Simulation summary

According to r2SCAN+U, LiMnVO4 (Cmcm) has an E_f of -2.38 eV/atom.
At the r²SCAN level, InCrSe2 (P6_3/mmc) shows an E_f of -0.65 eV/atom.
According to GGA-PBE, L12 MnNi3 has an E_f of -0.10 eV/atom.
At the DD-RSH-CAM with spin-orbit coupling level, Tl2GeS3 (P-1) shows a calculated band-gap energy of 2.39 eV. In the lab, Tl2GeS3 (P-1) shows a band gap of 2.3 eV.
According to r2SCAN+rVV10, NaNi3O6Br (P1) has an E_f of -1.06 eV/atom.
According to spin-polarised G₀W₀@r2SCAN, elpasolite Cs2KFeF6 (start: r²SCAN) has a G0W0 quasiparticle energy of the lowest unoccupied d level measured from E_C (r2SCAN start) of 0.00 eV.
At the r2SCAN+rVV10 level, MnPtO3 (R-3) shows a volume of 11.2 A^3/atom.
At the r²SCAN level, MnCoRhSb (F-43m) shows an elastic shear modulus of 71 GPa and an E of 187 GPa.
At the HSE level, Cs3YBr6 (P4_2/m) shows a calculated band-gap energy of 5.38 eV.
At the GGA-PBE level, Sc3Al (Pm-3m) shows a density ρ of 3.10 g/cm3, an energy above the convex hull of competing phases of 20 meV atom⁻¹, a cohesive energy (E_coh) of 4.20 eV/atom and a total density of states (TDOS) at E_F of 1.41 per eV per atom.
At the r²SCAN level, TiVN2 (P6_3/mmc) shows a calculated band-gap energy of 0.00 eV.
At the r²SCAN level, La2Cr3O9 (C2/m) shows an E_f of -2.71 eV/atom.
According to r2SCAN+rVV10, BaMg2As2 (I4/mmm) has a net magnetization of 0.00 μB/atom.
At the GGA-PBE level, galena (PbS) shows a density ρ of 7.33 g/cm3, an energy above the convex hull of competing phases of -325 meV atom⁻¹ and a cohesive energy (E_coh) of 3.55 eV/atom. When it is measured, the density is 7.6 g/cm³ (cubic, 298 K) and the cohesive energy is 137 kcal/mol.
According to r2SCAN+rVV10, Rb2BaCrI6 (P-1) (remark: the magnetic order is undecided) has a net magnetization of 0.00 μB/atom.
At the r²SCAN level, CaSbF7 (P42/m) shows a volume of 21.4 A^3/atom.